First-principles data

When the (100) surface of KLaTi2O6 in I-42m, #121 (10.9 Å thin film) is calculated with LDA (remark: doubtful: it includes the strain energy of another functional's geometry), the surface energy γ is 1.21 J m-2.

When SnSiO4 in Cmmm is calculated with HSE06, the calculated bandgap energy is 3.97 eV.

We ran LDA on a substitutional palladium impurity at the silver site (site 2 of 2) in Ag3Cu3Sn2 in Pmm2, #25 (-0.75% biaxial strain in the (100) plane (indexed on the ordered cell), 1 in 12) and found that its density of electronic states g(E) within roughly 0.4 eV on either side of the Fermi level is 0.263 states/eV per atom.

When ZrWC in P3m1, #156 is calculated with PET-MAD-S 1.6 (machine-learned potential), the second-order elastic constant C44 is 25.94 GPa, the Poisson's ratio (Hill) is 0.373, the longitudinal sound velocity vl (polycrystalline) is 5.065 km s⁻¹, the transverse sound velocity vt of the polycrystalline aggregate is 2.276 km s⁻¹ and the Debye temperature ΘD from the average sound velocity is 315.1 K.

We ran PBEsol0 on a neutral Zn vacancy in Mg4ZnO5 in R-3m (40-atom cell) and found that its calculated width of the largest electronic gap close to EF is 4.895 eV, its calculated HOMO-LUMO gap is 0.000 eV, its total magnetization of the cell is 2 μ_B and its maximum local spin moment is 0.252 μ_B.

We ran rSCAN on the (001) surface of ε-FeSi (11.1 Å thin film) (remark: doubtful) and found that its work function φ is 4.67 eV.

We ran r²SCAN on RuCoPd2Si8 in R-3m, #166 and found that its V/N is 14.7 Å³ per atom.

We ran HSE06@PBE on normal spinel Zn2SnO4 and found that its calculated bandgap energy is 2.14 eV.

When GdPd2P2 in I4/mmm, #139 is calculated with r²SCAN (remark: doubtful), the density of electronic states g(E) within roughly 0.2 eV on either side of the Fermi level is 0.262 states/eV per atom and the spin polarisation near the Fermi level is -2.35 %.

When a neutral missing titanium atom in Ti2CN in R-3m, #166 (28-atom host supercell) is calculated with r²SCAN, the average nearest-neighbor outward relaxation at the defect site is 0.088 angstrom and the maximum host-atom displacement Δr_max is 0.108 angstrom.

We ran PBE on GaB3P4 in P-43m, #215 and found that its lattice parameter a is 4.798 angstrom.

We ran PBEsol on Sc2Se2Te in I-4m2, #119 and found that its lattice parameter a is 4.077 angstrom, its c-axis lattice parameter is 16.78 angstrom, its D_calc is 4.471 g/cm3, its average nearest-neighbor distance is 2.637 angstrom and its minimum nearest-neighbour distance is 2.541 angstrom.

We ran vdW-DF-cx on a substitutional lead impurity at the vanadium site in Ti2TaVSi4 in Pmm2, #25 (1/4 substitution) (remark: doubtful: it includes the strain energy of another functional's geometry) and found that its energy of substitution is 2.94 eV.

We ran WC on BaPbF2ClI in Pm, #6 (remark: doubtful: it includes the strain energy of another functional's geometry) and found that its formation enthalpy is -2.39 eV atom⁻¹.

We ran MACE-MPA-0 (machine-learned potential) on Co3Pd in Imm2, #44 and found that its Voigt–Reuss–Hill shear modulus is 85.42 GPa, its Young's modulus E in the Hill approximation is 222.2 GPa, its Poisson's ratio (Hill) is 0.301, its longitudinal sound velocity vl (polycrystalline) is 5.575 km s⁻¹, its transverse sound velocity vt of the polycrystalline aggregate is 2.975 km s⁻¹ and its Debye temperature ΘD from the average sound velocity is 430.0 K.

When a neutral missing aluminum atom (site 2 of 3) in TiTaAl6 in Cmmm, #65 (32-atom host supercell) is calculated with PBEsol, the average nearest-neighbor outward relaxation at the defect site is -0.046 angstrom and the maximum host-atom displacement Δr_max is 0.155 angstrom.